With scalar-relativistic ωB97M-V, we obtain for a free pair of neutral chlorine and tin atoms (CM-frame energies, classical scattering off the repulsive wall of the lowest electronic state found) (remark: not checked against measurements) a momentum-transfer cross section at 100 eV of 4.34 Å², a momentum-transfer cross section at 300 eV of 2.57 Å², a momentum-transfer cross section at 1000 eV of 1.35 Å² and a momentum-transfer cross section at 3000 eV of 0.653 Å².

With scalar-relativistic Hartree-Fock, we obtain for a free pair of neutral sulfur and tellurium atoms (CM-frame energies, classical scattering off the repulsive wall of the lowest electronic state found) (remark: not checked against measurements) a momentum-transfer cross section at 100 eV of 4.53 Å², a momentum-transfer cross section at 300 eV of 2.65 Å² and a momentum-transfer cross section at 1000 eV of 1.35 Å².

With scalar-relativistic ωB97M-V, we obtain for an isolated pair of neutral Cl and Ge atoms (lowest electronic state found, classical scattering by the repulsive part of the potential, by centre-of-mass energy) (remark: not checked against measurements) a momentum-transfer cross section at 100 eV of 3.53 Å², a momentum-transfer cross section at 300 eV of 2.03 Å², a momentum-transfer cross section at 1000 eV of 1.03 Å² and a momentum-transfer cross section at 3000 eV of 0.495 Å².

With scalar-relativistic CCSD(T), we obtain for a free pair of neutral gallium and indium atoms (CM-frame energies, classical scattering off the repulsive wall of the lowest electronic state found) (remark: not checked against measurements) a momentum-transfer cross section at 100 eV of 4.47 Å² and a momentum-transfer cross section at 300 eV of 2.89 Å².

Calculations on a free pair of neutral molybdenum and tellurium atoms (CM-frame energies, classical scattering off the repulsive wall of the lowest electronic state found) with scalar-relativistic Hartree-Fock (remark: not checked against measurements) yield a momentum-transfer cross section at 100 eV of 5.71 Å², a momentum-transfer cross section at 300 eV of 3.55 Å², a momentum-transfer cross section at 1000 eV of 1.92 Å² and a momentum-transfer cross section at 3000 eV of 1.04 Å².

With scalar-relativistic CCSD(T), we obtain for a free pair of neutral carbon and gold atoms (CM-frame energies, classical scattering off the repulsive wall of the lowest electronic state found) (remark: not checked against measurements) a momentum-transfer cross section at 100 eV of 2.70 Å², a momentum-transfer cross section at 300 eV of 1.65 Å², a momentum-transfer cross section at 1000 eV of 0.842 Å² and a momentum-transfer cross section at 3000 eV of 0.392 Å².

With scalar-relativistic PBE0, we obtain for a free pair of neutral vanadium and lanthanum atoms (CM-frame energies, classical scattering off the repulsive wall of the lowest electronic state found) (remark: not checked against measurements) a momentum-transfer cross section at 100 eV of 4.32 Å², a momentum-transfer cross section at 300 eV of 2.74 Å², a momentum-transfer cross section at 1000 eV of 1.47 Å² and a momentum-transfer cross section at 3000 eV of 0.772 Å².

With scalar-relativistic PBE0, we obtain for an isolated pair of neutral Fe and Sb atoms (lowest electronic state found, classical scattering by the repulsive part of the potential, by centre-of-mass energy) (remark: not checked against measurements) a momentum-transfer cross section at 100 eV of 4.47 Å², a momentum-transfer cross section at 300 eV of 2.79 Å², a momentum-transfer cross section at 1000 eV of 1.48 Å² and a momentum-transfer cross section at 3000 eV of 0.785 Å².

With scalar-relativistic ωB97M-V, we obtain for a free pair of neutral titanium and palladium atoms (CM-frame energies, classical scattering off the repulsive wall of the lowest electronic state found) (remark: not checked against measurements) a momentum-transfer cross section at 100 eV of 3.81 Å², a momentum-transfer cross section at 300 eV of 2.42 Å², a momentum-transfer cross section at 1000 eV of 1.36 Å² and a momentum-transfer cross section at 3000 eV of 0.701 Å².

With scalar-relativistic MP2, we obtain for a free pair of neutral selenium and strontium atoms (CM-frame energies, classical scattering off the repulsive wall of the lowest electronic state found) (remark: not checked against measurements; less sure, as one determinant describes the pair poorly) a momentum-transfer cross section at 100 eV of 4.76 Å², a momentum-transfer cross section at 300 eV of 2.85 Å², a momentum-transfer cross section at 1000 eV of 1.49 Å² and a momentum-transfer cross section at 3000 eV of 0.785 Å².

Calculations on a free pair of neutral krypton and lutetium atoms (CM-frame energies, classical scattering off the repulsive wall of the lowest electronic state found) with scalar-relativistic Hartree-Fock (remark: not checked against measurements) yield a momentum-transfer cross section at 100 eV of 5.27 Å², a momentum-transfer cross section at 300 eV of 3.21 Å², a momentum-transfer cross section at 1000 eV of 1.76 Å² and a momentum-transfer cross section at 3000 eV of 0.977 Å².

Calculations on a free pair of neutral oxygen and silver atoms (CM-frame energies, classical scattering off the repulsive wall of the lowest electronic state found) with scalar-relativistic PBE0 (remark: not checked against measurements) yield a momentum-transfer cross section at 100 eV of 2.76 Å², a momentum-transfer cross section at 300 eV of 1.64 Å², a momentum-transfer cross section at 1000 eV of 0.840 Å² and a momentum-transfer cross section at 3000 eV of 0.385 Å².